Calculated properties

Within r²SCAN+rVV10, the band of the antisymmetric deformation of SiH3 bonded to Si (2 modes per cell) at the reacting site after the step SiH4(g) → SiH3* + H* (at an atom of a step's edge and the lower terrace's nearest (bare Si and bare C); with very narrow terraces) on otherwise H-covered 4H-SiC(000-1) with bilayer steps (2.6 nm² cell) (remark: not checked against measurements; the product may have lower forms) is found to have an I_IR per cell (E ⊥ surface) of 8.4 km/mol.
the gas-phase reaction GeCl3Br → GeCl2Br + Cl was studied in a collision-limit estimate on CCSD(T)//PBE0-D3(BJ) (remark: not checked against measurements), where its upper bound on log10(k∞/s⁻¹) at 200 °C equals -22.7, its upper bound on log10(k∞/s⁻¹) at 300 °C equals -15.7 and its upper bound on log10(k∞/s⁻¹) at 400 °C equals -10.8.
Within r²SCAN+rVV10, a Ti adatom on Mo(100) (remark: this method missed its lab check on metal adatoms; the slab's magnetism may be an artefact) is found to have an adsorption energy relative to the free atom (negative = bound) of -5.264 eV.
Within r²SCAN+rVV10, the ligand transfer O* + Hhfac → O-H* + hfac*, which hands hfac to a top Ga atom (originally bonded to 3 O) on bare β-Ga2O3(010) (1.37 nm² cell) (remark: not checked against measurements; the surface is metastable, as it has a lower form) is found to have a reaction energy referenced to the separated reactants of -3.05 eV and a reaction energy (from the separated reactants to the product, in the surface's lowest form found) of -3.30 eV.
Within r²SCAN+rVV10, an isolated slab with 6 metal-atom layers built from bulk antipolar Pbca HfO₂ in the (100) orientation (indexed on a 10.0 × 5.2 × 5.0 Å cell, with 3 H2O taken up on each face per 26 Å² cell) (remark: this method missed its lab check) is found to have a γ_surf (mean of both faces, relative to the crystal and free H2O at 0 K) of -0.50 J/m² and a reaction energy per H₂O taken up by the bare film (negative if exothermic) of -1.570 eV.
Within HSE06 on r²SCAN geometries, a Zn atom (bonded to 5 O; 2.92 Å from the defect) at an O vacancy holding one H (charge -1; as H on metal; the missing O was bonded to 2 In, 1 Ga and 1 Zn; nearest metals In at 1.3 Å, In at 2.1 Å, Ga at 2.3 Å, Zn at 2.7 Å and Ga at 3.4 Å) in InGaZnO₄ (amorphous, quench rate = 3 K/ps) (remark: such values missed their lab check; a learned potential made the glass; metals trap two of the electrons, and in HSE06 such forms are almost never as stable as charge +1) is found to have a nuclear quadrupole coupling constant C_Q of ⁶⁷Zn of -27.3 MHz.
Within transition-state theory on HSE06-D3(BJ)//r²SCAN+rVV10, the reaction O-H* + Ru(tmm)(CO)3 → O-Ru(CO)3(tmm·H)* (Ru(tmm)(CO)3 = tricarbonyl(trimethylenemethane)ruthenium) at a full inhibitor layer of 1,2,4-triazole (bound by triazole + OH* → C2H2N3* + H2O; 3.4 per nm²), less one molecule per cell, on OH-terminated amorphous SiO₂ (4.1 OH nm⁻²) (1.45 nm² cell, gas at 10 Pa) (remark: not checked against measurements; one patch of a glass that a learned potential made; the slab has a lower form; with estimated vibrations) is found to have an Arrhenius parameter E_a for the rate constant from the adsorbed state at 250 °C of 1.58 eV, a log10 of the rate constant from the adsorbed state in s⁻¹ at 250 °C of -2.4, a log10 of the backward rate constant (s⁻¹) at 250 °C of 2.8 and a log10 of the site-normalised forward rate (s⁻¹) at 250 °C, reverse step neglected of -10.2.
Within optB88-vdW on rev-vdW-DF2 geometries, an ordered monolayer of the phosphonic acid C10H6F17O3P (R-PO(OH)2 → RPO3H* + ½ H2, R = 1H,1H,2H,2H-perfluorodecyl) on Ag(111) (clean surface) (remark: not checked against measurements; a small difference, which magnifies errors) is found to have an incremental reaction energy per added molecule (2.32 → 2.78 nm⁻², negative if exothermic) of -2.8 eV and an incremental reaction energy per added molecule (2.78 → 3.47 nm⁻², negative if exothermic) of -2.5 eV.